- Cs3(TeO3)Cl (space group #156), (11-21) facet: r2SCAN E_surf 0.1 J/m^2
- Al3CrO6 (space group #155), (01-15) facet: r2SCAN+U E_surf 2.1 J/m^2
- BaFe2S4 (space group #125), (100) facet: r2SCAN E_surf 0.3 J/m^2
- Y4N2Se2S (space group #12), (31-2) facet: r2SCAN E_surf 0.7 J/m^2